{"compound": "OH-functionalized amorphous SiO₂ (4.1 groups/nm²)", "system": "reaction O-H* + Si3H8 → O-SiH2(SiH3)* + SiH4 (first ligand exchange), 1.45 nm² cell", "method": "transition-state theory on HSE06-D3(BJ)//r2SCAN+rVV10 with a CCSD(T) cluster correction", "remark": "r2SCAN+rVV10 missed its lab check on barriers; one patch of a glass that a learned potential made", "log10 of the first-order rate constant in s⁻¹ for barrier crossing from the adsorbed state at 300 °C": -5.7, "log10 of the first-order rate constant in s⁻¹ for barrier crossing from the adsorbed state at 400 °C": -3.1}
{"compound": "otherwise hydrogen-terminated Ge(001) 2x1 surface", "system": "reaction Ga(C2H5)2* → GaH(C2H5)* + C2H4(g) (β-hydride elimination; the group's β H atom goes to the Ga atom that bore the alkyl) at the two atoms of one dimer (Ge-Ga(C2H5)2 and Ge-H), 2.56 nm² cell", "method": "transition-state theory on HSE06-D3(BJ)//r2SCAN+rVV10", "remark": "not checked against measurements; the products lie above the transition state", "log10 k (k in s⁻¹) at 300 °C": 0.5, "log10 k (k in s⁻¹) at 400 °C": 2.4, "log10 k (k in s⁻¹) at 500 °C": 3.7}
{"compound": "β-Si3N4(0001) with 6.0 NH2 and 6.0 NH per nm²", "system": "reaction N-Zr(NMe2)3* + N2H4 → N-Zr(NMe2)2(NHNH2)* + HNMe2 (co-reactant's ligand exchange; following N-H* + Zr(NMe2)4 → N-Zr(NMe2)3* + HNMe2; the grafted Zr is bonded to one NH and one NH2 of the surface), 1.50 nm² cell", "method": "transition-state theory on HSE06-D3(BJ)//r2SCAN+rVV10 with a ωB97M-V cluster correction", "remark": "r2SCAN+rVV10 missed its lab check on barriers", "log10 of the first-order rate constant in s⁻¹ for barrier crossing from the adsorbed state at 100 °C": -1.7, "log10 of the first-order rate constant in s⁻¹ for barrier crossing from the adsorbed state at 200 °C": 1.4, "log10 of the first-order rate constant in s⁻¹ for barrier crossing from the adsorbed state at 300 °C": 3.4, "log10 of the first-order rate constant in s⁻¹ for barrier crossing from the adsorbed state at 400 °C": 4.8}
{"compound": "otherwise clean Si₀.₅Ge₀.₅(001)-(2×1) coherently strained to Si (−2.0% strain)", "system": "reaction SiHCl2* → SiHCl* + Cl* (decomposition of an adsorbed fragment; the group's Cl moves to a surface Si atom that is three or more bonds from its site, and its Si atom bonds to a surface Si atom that is two bonds from its site) at the two atoms of one dimer (Si-SiHCl2 and Si-H), 2.36 nm² cell", "method": "transition-state theory on HSE06-D3(BJ)//r2SCAN+rVV10", "remark": "r2SCAN+rVV10 missed its lab check on barriers; a state with two lone dangling bonds may have a lower, spin-polarized form; one random arrangement of the alloy", "log10 k (k in s⁻¹) at 400 °C": 7.6, "log10 k (k in s⁻¹) at 600 °C": 8.7, "log10 k (k in s⁻¹) at 800 °C": 9.4, "log10 k (k in s⁻¹) at 1000 °C": 9.8}
{"compound": "otherwise clean Si(001)-2×1 under +3.0% in-plane strain", "system": "reaction SiH3* → SiH2* + H* (decomposition of an adsorbed fragment; the group's H moves to a surface Si atom that is two bonds from its site) at the two atoms of one dimer (Si-SiH3 and Si-H), 2.51 nm² cell", "method": "transition-state theory on RPBE//r2SCAN+rVV10", "remark": "r2SCAN+rVV10 missed its lab check on barriers; a bare dimer is flat rather than buckled in some state; a spin crossing wasn't calculated; on this stretched face a flat dimer may be lower; this method's largest rise lies between other states", "log10 of the rate constant in s⁻¹ from the start of the path at 400 °C": 6.1, "log10 of the rate constant in s⁻¹ from the start of the path at 600 °C": 7.5, "log10 of the rate constant in s⁻¹ from the start of the path at 800 °C": 8.4, "log10 of the rate constant in s⁻¹ from the start of the path at 1000 °C": 9.0}